DFT results

When As1 Be1 Hf1 (P6̄m2, No. 187) is calculated with r2SCAN+rVV10, the net magnetic moment is 0.0 μB per atom.
We ran r2SCAN on Li6 Mg1 N2 O7 U2 (C2/m, No. 12) and found that its net magnetic moment is 0.0 μB per atom.